| Compound | System | Theory | Remark | ΔEr for forming the adsorbed products from the non-interacting reactants [eV] |
|---|---|---|---|---|
| Cu(111) (clean surface) | reaction [C4H9S]* + Hf(NEtMe)4 → NEtMe* + [C4H9S]Hf(NEtMe)3* (Hf(NEtMe)4 = tetrakis(ethylmethylamido)hafnium) at a full inhibitor layer of butanethiol (bound by BuSH → C4H9S* + ½ H2; 6.1 per nm²), less one molecule per cell,, 1.48 nm² cell | r²SCAN+rVV10 | not checked against measurements; a product has no bond to the surface, and might desorb; a surface atom is drawn up, over an unknown barrier | 1.96 |